Calculated properties

formula  symmetry  case  functional  conduction-band effective mass [m_e]
triclinic C2H7N3Se2  P-1  -  rVV10  1.54
rhombohedral SrCu6F8  R-3  +2.25% biaxial strain in the (0001) plane  DFT-PBEsol  1.04